Simulation summary

HSE06 on r2SCAN geometries gives Ag_i in amorphous GeSe (mean over cells' lowest sites) (remark: not checked against measurements; a learned potential made the glass; a charge between them is left out, as it didn't stay on the guest) a (1+/1-) transition level above the valence band of 0.69 eV.
r2SCAN+rVV10 gives the (0001) surface of α-quartz SiO<sub>2</sub> with 9.7 F per nm², then 4.2 HF per nm² adsorbed (1.44 nm² cell) (remark: a rebuilt layer, which a real surface needn't reach; from a provisional projection) an arithmetic mean of the F-Si ICOHP over added F atoms bonded to 1 Si of -9.19 eV and a ⟨ICOBI⟩(F–Si), added F, CN_Si = 1 of 0.68.
RPBE at r2SCAN's lattice gives B on C's site next to S on C's site in 4H-SiC (P63mc) (4H polytype, charge 0, C1 but nearly Cs symmetry, atom: the defect's B, with 4 Si as neighbours) an Einstein wavenumber ν̃_E in the stiffest direction with the remaining atoms held fixed of 853 cm⁻¹.
RPBE on rescaled rev-vdW-DF2 geometries gives Pd substituting for one Ir atom at a depth of 3.5 Å in Si-terminated IrSi(011) (axes b < a < c) (remark: the same calculation in rev-vdW-DF2 missed its lab check on pure metals) a formation energy of substitutional Pd on the Ir site (referenced to the elemental solids) of -0.07 eV.